Calculated properties

When VSn2S5Se in P3m1, no. 156 (ε = -2.4% along [1-100], all other strain components zero) is calculated with rev-vdW-DF2, the calculated energy band gap is 0.00 eV.

We ran HSE06@PBE on alumotantite (aluminum tantalate) (+1% [010] uniaxial strain) and found that its calculated energy band gap is 5.27 eV.